DFT results

DFT (r2SCAN) run on Mn3Sn2Ge (space group P6/mmm, hexagonal), (10-10) surface plane finished: surface formation energy = 1.0 J m-2
DFT (r2SCAN) run on trirutile Bi2MgO6, (110) surface plane finished: surface formation energy = 1.1 J m-2
r²SCAN+rVV10 run on Zr3In (space group P4/mmm), (212) surface finished: surface formation energy = 1.9 J m-2
DFT (r2SCAN) run on Hf8C3N2 (space group C2/m), (111) surface finished: surface formation energy = 2.3 J m-2